First-principles data

DFT-PBEsol run on GaY6As2(10-10) (space group No. 189), 20.3 Å thick film finished: near-Fermi-level density of states (DOS, window half-width ≈ 0.2 eV) = 1.329 states/eV per atom